[GGA-PBE] Mg3Cd5O8 (No. 6): electron effective mass m* = 0.17 mₑ
[GLLB-SC] HfZr2TiO8 (No. 3), [010], [001] shear strain component = +2.25%: electron effective mass m* = 1.26 mₑ
[GLLB-SC] Ga2Al3Sb5 (No. 8), (001) plane strained biaxially by -4.5%, remaining dimensions unchanged (remark: doubtful): electron effective mass m* = 0.30 mₑ
[DFT-LDA] W3MoS8 (No. 25), under biaxial strain of +1.6% in the (010) plane (remark: doubtful): electron effective mass m* = 0.55 mₑ